bare (110) face of tungsten, inhibitor layer of butanal (bound by butanal → C4H7O* + ½ H2), in-plane cell area 1.48 nm², areal density of 0.7 molecules/nm² by r2SCAN+rVV10 => average C-W bond length to the surface 2.33 angstrom, average O-W bond length to the surface 2.15 angstrom, mean Bader charge of the largest adsorbed fragment of a molecule -1.14 e, change in the cell's dipole moment from the uninhibited surface (positive if its positive end points outward) 0.43 e Å